{"compound": "LaScNi4", "space_group": "F-43m, No. 216", "system": "neutral Sc-on-La antisite (ScLa), 24-atom cell, from the pure elements", "method": "r2SCAN+rVV10", "E_form [eV]": -0.9}
{"compound": "Cu2CdSiSSe3", "space_group": "Cm, No. 8", "system": "Cl incorporated on the S sublattice (ClS), 1 in 4", "method": "PET-OMAD-S+D3(BJ) (machine-learned potential)", "substitution energy E_sub [eV]": 1.0}
{"compound": "Cu3AsS4", "space_group": "I-42m, No. 121", "system": "Ga incorporated on the As sublattice (GaAs), 1 in 5", "method": "r2SCAN+SOC", "remark": "doubtful: it includes the strain energy of another functional's geometry", "substitution energy E_sub [eV]": -1.9}
{"compound": "Hf2ZrC2", "space_group": "R-3m, No. 166", "system": "N incorporated on the C sublattice (NC), 1 in 14", "method": "r2SCAN-L", "average DOS within approximately ±0.4 eV of the Fermi level [states/eV per atom]": 0.485}
{"compound": "BaCoSi2", "system": "(100) film, about 10 Å thick (on the ordered crystal's own axes), with Ca for the outermost Ba", "method": "DFT (PBEsol)", "average DOS within approximately ±0.2 eV of the Fermi level [states/eV per atom]": 0.772}
{"compound": "SrNi2Si2", "space_group": "I4/mmm, No. 139", "method": "HISS", "average DOS within approximately ±0.2 eV of the Fermi level [states/eV per atom]": 0.426}
{"compound": "Nb2Sn", "space_group": "I4/mmm", "method": "MACE-MPA-0 (machine-learned potential)", "E_f [eV/atom]": -0.1}
{"compound": "LaPtInGa2(1 0 0) surface", "space_group": "P4/nmm, No. 129", "system": "8.8 Å film", "method": "HISS+SOC", "workfunction [eV]": 4.1}
{"compound": "Pd3Au3Ga2", "space_group": "P-62m", "system": "(10-10) surface, 6.1 Å film", "method": "DFT (PBEsol)", "average DOS within approximately ±0.2 eV of the Fermi level [states/eV per atom]": 0.387}
{"compound": "ScNi8P2(0 0 1) surface", "space_group": "C2/m, No. 12", "system": "20.2 Å film", "method": "r2SCAN+rVV10", "computed bandgap energy [eV]": 0.0}
{"compound": "Sc3PdSn2", "space_group": "P4/mmm, No. 123", "method": "HSE06 hybrid DFT", "volume per atom [Å³ per atom]": 21}
{"compound": "CoNi3Al4", "space_group": "Pmmm", "system": "Zn substituting for Al (next to 4 Co and 4 Ni), 1 in 16", "method": "DFT (PBEsol)", "length of lattice vector a [Å]": 2.816, "length of lattice vector b [Å]": 4.059, "cell length c [Å]": 8.121, "average distance from the dopant site to its 8 nearest neighbors [Å]": 2.483, "volumetric strain based on volume per atom [%]": -0.066}
{"compound": "Ti3Sn", "space_group": "Pm-3m", "system": "Lu substituting for Sn, 1 in 8", "method": "BEEF-vdW", "average DOS within approximately ±0.4 eV of the Fermi level [states/eV per atom]": 1.483}
{"compound": "RbH2SeI", "space_group": "Pmma, No. 51", "system": "Cl incorporated on the I sublattice (ClI), 25% Cl", "method": "DD-r2SCANH", "computed largest gap near E_F [eV]": 6.075, "computed gap between the highest occupied and lowest unoccupied levels [eV]": 6.075}
{"compound": "Mg3Cd2ZnS6", "space_group": "P3m1, No. 156", "system": "neutral H in an interstitial position (H(i)), 48-atom cell", "method": "DFT (PBEsol)", "remark": "doubtful: the moment doesn't fit the electron count, so bands are partly filled on this k-mesh", "computed largest gap near E_F [eV]": 1.351, "computed gap between the highest occupied and lowest unoccupied levels [eV]": 0.000}
{"compound": "Co2Pt2Cu3", "space_group": "C2/m, No. 12", "method": "PET-OMat-S (machine-learned potential)", "volume per atom [Å³ per atom]": 13}